Simulation summary

Task: estimate the MACE-MPA-0 (machine-learned potential) result for Sb replacing Sn in SnPd5P (P4/mmm, No. 123) (1 in 4).
Answer: energy of substitution 0.52 eV

Q: What does r2SCAN+rVV10 give for Cd replacing Zn (site 2 of 3) in Sn3Zn4AuSr2 (C222, No. 21) (1 in 12)?
A: The energy of substitution is 0.09 eV.